Calculated properties

Mg$_{4}$Ag$_{5}$Bi (space group P4/mmm), tin on the bismuth site, 1 in 4
functional: SG4
remark: doubtful
DOS within ~0.4 eV of E$_{F}$: 0.268 states/eV per atom